[RPBE on r2SCAN+rVV10 geometries] a shorted capacitor of polar (Pca21) Hf0.5Zr0.5O2 (111) between Pt(111) electrodes, 6 cation planes thick, ordered alloy, fcc Pt strained to fit the film, abrupt single-domain model, polarization counted from cubic fluorite, with Nb in place of all the outermost cations and 1/2 O added for each outermost cation at its top interface, polarized away from the top interface (remark: not checked against measurements; an electrode reconstructed; an electrode reconstructed in the reference capacitor): shift of the top interface's electron barrier from the stoichiometric interface's = -0.37 eV